With HSE06, we obtain for Ni2HfGeO6 in R3, #146 a maximum absolute local magnetic moment on Ni (atomic-sphere integration) of 1.69 μB. Calculations on YNiRhSi2 in I-4m2, #119 with HSE06 yield a maximum absolute local magnetic moment on Ni (atomic-sphere integration) of 0.60 μB. Calculations on Rb3Sc2TiSe6 in C2/m, #12 with HSE06 yield a maximum absolute local magnetic moment on Ti (atomic-sphere integration) of 0.87 μB. Calculations on MnInBrCl2 in P21/m, #11 with HSE06 yield a maximum absolute local magnetic moment on Mn (atomic-sphere integration) of 4.37 μB.